ZnCaGe (P63/mmc, #194) by r2SCAN → reflectance (450 nm) 51 %, reflectance (550 nm) 59 %, reflectance (633 nm) 58 %, reflectance (650 nm) 57 %
BaNi2Ga3 (Cmcm) by r2SCAN → reflectance (450 nm) 49 %, reflectance (550 nm) 48 %, reflectance (633 nm) 50 %, reflectance (650 nm) 50 %
Sc4Ge2N (I4/mmm) by r2SCAN → reflectance (450 nm) 39 %, reflectance (550 nm) 46 %, reflectance (633 nm) 47 %, reflectance (650 nm) 46 %
Ni8BP2 (C2/m, #12) by r2SCAN → reflectance (450 nm) 50 %, reflectance (550 nm) 51 %, reflectance (633 nm) 54 %, reflectance (650 nm) 54 %
Al3CuCa2 (P63/mmc, #194) by r2SCAN → reflectance (450 nm) 61 %, reflectance (550 nm) 58 %, reflectance (633 nm) 54 %, reflectance (650 nm) 54 %
Ir5MoMg2B2 (P4/mbm, #127) by r2SCAN → reflectance (450 nm) 51 %, reflectance (550 nm) 49 %, reflectance (633 nm) 49 %, reflectance (650 nm) 50 %
AlAg3Mg2 (Cmcm, #63) by r2SCAN → reflectance (450 nm) 72 %, reflectance (550 nm) 67 %, reflectance (633 nm) 61 %, reflectance (650 nm) 59 %
MgHfRuIr (F-43m) by r2SCAN → reflectance (450 nm) 36 %, reflectance (550 nm) 46 %, reflectance (633 nm) 56 %, reflectance (650 nm) 56 %